formula; system; functional; remark; initial-state ΔBE(In 1s) vs. the In mean in the defect-free film [eV]; initial-state chemical shift of the In 1s XPS binding energy from the same atom's defect-free value [eV]
amorphous In-Ga-O with In:Ga = 2:1; "In atom (bonded to 5 O; 3.10 Å from the defect) at interstitial H (charge -1; as a hydroxyl; nearest metals Ga at 2.5 Å, In at 2.7 Å, In at 2.8 Å, In at 3.0 Å and In at 3.1 Å)"; r²SCAN; "not checked against measurements; a learned potential made the glass; it may ionize in a larger cell; metals trap two of the electrons, and in HSE06 such forms are almost never as stable as charge +1; includes a lasting rearrangement of the glass; without the cell's charged background, about 0.2 eV higher per unit of positive charge; with the core hole its sign may differ"; -0.31; -0.25